Simulation summary

Calculations on ordered PdIn₀.₅Al₁.₅ (Fmm2, #42) (ε_biax = -1% in the (100) plane) with DFT (PBEsol) yield a lattice constant a of 5.457 Å, a lattice constant b of 8.799 Å, a lattice constant c of 8.391 Å, a density of 6.736 g/cm³, a mean distance to the nearest neighbour of 2.620 Å and a shortest distance from Pd to its first shell of neighbours of 2.586 Å.